Calculated properties

compound; case; theory; remark; isotropic component of the ¹⁷O hyperfine tensor [MHz]; principal ¹⁷O HFCC (smallest in magnitude) [MHz]; ¹⁷O hyperfine coupling A_yy (intermediate-magnitude principal value) [MHz]; principal ¹⁷O hyperfine coupling constant of largest magnitude [MHz]
amorphous indium gallium oxide with an atomic In:Ga ratio of 1:1; "O atom (neighbours Ga at 1.93 Å (which has 5 O), In at 2.04 Å (5 O), In at 2.05 Å (5 O); 2.11 Å from the defect) at an O vacancy (charge +1; the missing O was bonded to 3 In; nearest metals In at 2.0 Å, In at 2.1 Å, In at 2.5 Å, Ga at 3.4 Å and In at 3.4 Å)"; HSE06 on r²SCAN geometries; "not checked against measurements; a learned potential made the glass; this form is never the stable one in HSE06"; -40.5; -32.7; -32.7; -56.0
amorphous In-Ga-Zn oxide (In:Ga:Zn = 5:1:3); "O atom (neighbours Zn at 2.08 Å (which has 4 O), In at 2.17 Å (4 O), In at 2.22 Å (5 O), In at 2.35 Å (5 O); 2.0 Å from the defect) at an O vacancy (charge +1; the missing O was bonded to 4 In; nearest metals In at 1.9 Å, In at 2.1 Å, In at 2.1 Å, In at 2.5 Å and Zn at 3.2 Å)"; LAK on r²SCAN geometries; "not checked against measurements; a learned potential made the glass; the structure isn't a minimum in HSE06; it may ionize in a larger cell; this form is never the stable one in HSE06"; -78.0; -68.0; -68.0; -98.0
amorphous indium zinc oxide with an atomic In:Zn ratio of 1:3; "O atom (neighbours In at 2.11 Å (which has 5 O), Zn at 2.12 Å (4 O), In at 2.17 Å (5 O), In at 2.20 Å (6 O); 2.89 Å from the defect) at an O vacancy (charge +1; the missing O was bonded to 2 In and 2 Zn; nearest metals In at 2.0 Å, Zn at 2.4 Å, In at 2.5 Å, Zn at 2.7 Å and Zn at 2.8 Å)"; LAK on r²SCAN geometries; "not checked against measurements; a learned potential made the glass; it may ionize in a larger cell; this form is never the stable one in HSE06"; -65.4; -55.7; -55.9; -84.7
amorphous Ga-Zn oxide (Ga:Zn = 1:1); "O atom (neighbours Ga at 1.84 Å (which has 3 O), Ga at 1.98 Å (5 O), Zn at 1.98 Å (4 O); 2.78 Å from the defect) at an O vacancy holding one H (charge 0; as H on metal; the missing O was bonded to 2 Ga and 1 Zn; nearest metals Ga at 1.6 Å, Ga at 2.0 Å, Zn at 2.2 Å, Ga at 3.3 Å and Ga at 3.5 Å)"; HSE06 on r²SCAN geometries; "not checked against measurements; a learned potential made the glass; it may ionize in a larger cell; this form is never the stable one in HSE06"; -75.0; -63.0; -64.0; -100
amorphous 1:3:2 indium-gallium-zinc oxide; "O atom (neighbours Ga at 1.85 Å (which has 4 O), Ga at 1.88 Å (5 O), In at 2.18 Å (5 O); 2.32 Å from the defect) at interstitial H (charge 0; as H on metal; nearest metals In at 2.2 Å, Ga at 2.7 Å, Ga at 2.9 Å, Zn at 3.0 Å and Zn at 3.0 Å)"; r2SCAN; "a learned potential made the glass; this form is never the stable one in HSE06"; -27.6; -13.6; -14.1; -55.3
InGaZnO4 in a low-density amorphous state at 5.24 g/cm³; "O atom (neighbours Ga at 1.82 Å (which has 4 O), Zn at 2.03 Å (3 O), In at 2.12 Å (5 O); 3.04 Å from the defect) at an O vacancy (charge +1; the missing O was bonded to 1 Ga and 2 Zn; nearest metals Ga at 1.5 Å, Zn at 1.8 Å, Zn at 2.1 Å, Zn at 3.4 Å and Ga at 3.6 Å)"; LAK on r²SCAN geometries; "not checked against measurements; a learned potential made the glass; this form is never the stable one in HSE06"; -84.0; -73.0; -74.0; -105
amorphous 1:1:4 indium-gallium-zinc oxide; "O atom (neighbours Zn at 1.94 Å (which has 3 O), Zn at 1.95 Å (4 O), In at 2.07 Å (6 O), Zn at 2.17 Å (5 O); 3.28 Å from the defect) at an O vacancy (charge +1; the missing O was bonded to 4 Zn; nearest metals Zn at 1.8 Å, Zn at 1.9 Å, Zn at 2.0 Å, Zn at 3.0 Å and Zn at 3.3 Å)"; HSE06 on r²SCAN geometries; "not checked against measurements; a learned potential made the glass; it may ionize in a larger cell; this form is never the stable one in HSE06"; -56.3; -50.5; -51.0; -67.5
Ga2O3 in the amorphous phase; "O atom (neighbours Ga at 1.87 Å (which has 4 O), Ga at 1.98 Å (5 O), Ga at 2.10 Å (6 O); 3.21 Å from the defect) at an O vacancy (charge +1; the missing O was bonded to 3 Ga; nearest metals Ga at 1.9 Å, Ga at 2.4 Å, Ga at 3.0 Å, Ga at 3.2 Å and Ga at 3.7 Å)"; LAK on r²SCAN geometries; "not checked against measurements; a learned potential made the glass; this form is never the stable one in HSE06"; -58.2; -49.3; -49.4; -75.8
amorphous In-Zn oxide (In:Zn = 5:1); "O atom (neighbours In at 2.18 Å (which has 5 O), In at 2.19 Å (6 O), In at 2.25 Å (5 O), In at 2.42 Å (6 O); 3.49 Å from the defect) at an O vacancy (charge +1; the missing O was bonded to 1 In and 2 Zn; nearest metals Zn at 1.8 Å, In at 2.0 Å, Zn at 2.3 Å, In at 3.1 Å and In at 3.6 Å)"; r2SCAN; "not checked against measurements; a learned potential made the glass; it may ionize in a larger cell; this form is never the stable one in HSE06"; -35.2; -25.6; -25.7; -54.2
amorphous 1:2:1 indium-gallium-zinc oxide; "O atom (neighbours Ga at 1.86 Å (which has 3 O), Ga at 1.95 Å (4 O), In at 2.16 Å (5 O); 1.93 Å from the defect) at an O vacancy holding one H (charge 0; as H on metal; the missing O was bonded to 1 In, 1 Ga and 1 Zn; nearest metals In at 2.0 Å, Zn at 2.1 Å, Ga at 2.5 Å, Ga at 3.2 Å and Zn at 3.5 Å)"; r2SCAN; "not checked against measurements; a learned potential made the glass; this form is never the stable one in HSE06"; -27.8; -13.9; -14.3; -55.3
amorphous 2:1:3 indium-gallium-zinc oxide; "O atom (neighbours Zn at 1.93 Å (which has 4 O), Zn at 2.01 Å (4 O), In at 2.13 Å (6 O), Zn at 2.14 Å (4 O); H at 2.17 Å; 2.17 Å from the defect) with the most spin in its sphere at interstitial H (charge 0; as H on metal; nearest metals Zn at 1.6 Å, Zn at 1.7 Å, Zn at 1.9 Å, Zn at 3.2 Å and Zn at 3.2 Å)"; HSE06 on r²SCAN geometries; "a learned potential made the glass; the structure isn't a minimum in HSE06; this form is never the stable one in HSE06"; -52.0; -17.0; -18.0; -120
amorphous In-Ga-Zn oxide (In:Ga:Zn = 1:3:6); "O atom (neighbours Zn at 1.90 Å (which has 4 O), Zn at 1.92 Å (4 O), Zn at 1.92 Å (3 O), Zn at 2.08 Å (3 O); 2.48 Å from the defect) with the most spin in its sphere at an O vacancy holding two H (charge +1; as two H on metals; the missing O was bonded to 4 Zn; nearest metals Zn at 1.8 Å, Zn at 2.1 Å, Zn at 2.5 Å, Zn at 2.8 Å and Ga at 3.4 Å)"; HSE06 on r²SCAN geometries; "a learned potential made the glass; the structure isn't a minimum in HSE06; this form is never the stable one in HSE06"; -8.0; 40.0; 40.0; -105
amorphous 1:4:1 indium-gallium-zinc oxide; "O atom (neighbours Ga at 1.82 Å (which has 4 O), Ga at 1.93 Å (3 O), In at 2.18 Å (5 O); 3.2 Å from the defect) at an O vacancy (charge +1; the missing O was bonded to 1 In and 3 Ga; nearest metals Ga at 1.8 Å, Ga at 2.1 Å, Ga at 2.5 Å, In at 2.5 Å and Ga at 3.2 Å)"; LAK on r²SCAN geometries; "not checked against measurements; a learned potential made the glass; this form is never the stable one in HSE06"; -63.0; -50.5; -50.7; -87.7
amorphous 2:3:1 indium-gallium-zinc oxide; "O atom (neighbours Ga at 1.85 Å (which has 5 O), Zn at 2.11 Å (4 O), In at 2.14 Å (4 O), Zn at 2.16 Å (4 O); 3.32 Å from the defect) at an O vacancy (charge +1; the missing O was bonded to 1 In, 1 Ga and 1 Zn; nearest metals In at 1.9 Å, Zn at 2.3 Å, Ga at 2.6 Å, In at 3.0 Å and In at 3.2 Å)"; r2SCAN; "not checked against measurements; a learned potential made the glass; this form is never the stable one in HSE06"; -31.9; -22.7; -22.9; -50.2
amorphous indium gallium oxide with an atomic In:Ga ratio of 1:5; "O atom (neighbours Ga at 1.81 Å (which has 4 O), Ga at 1.85 Å (4 O), In at 2.15 Å (5 O); 2.57 Å from the defect) at interstitial H (charge 0; as H on metal; nearest metals Ga at 2.2 Å, Ga at 2.9 Å, In at 3.1 Å, Ga at 3.3 Å and Ga at 3.3 Å)"; LAK on r²SCAN geometries; "a learned potential made the glass; the structure isn't a minimum in HSE06; this form is never the stable one in HSE06"; -21.6; -12.7; -13.0; -39.2
amorphous In-Ga-Zn oxide (In:Ga:Zn = 2:1:2); "O atom (neighbours Zn at 1.95 Å (which has 4 O), Zn at 2.09 Å (4 O), In at 2.15 Å (5 O), Zn at 2.16 Å (4 O); 2.66 Å from the defect) at interstitial H (charge 0; as H on metal; nearest metals Zn at 1.7 Å, Ga at 3.0 Å, Zn at 3.4 Å, In at 3.4 Å and In at 3.5 Å)"; HSE06 on r²SCAN geometries; "a learned potential made the glass; the structure isn't a minimum in HSE06; this form is never the stable one in HSE06"; -41.2; -23.7; -24.2; -75.7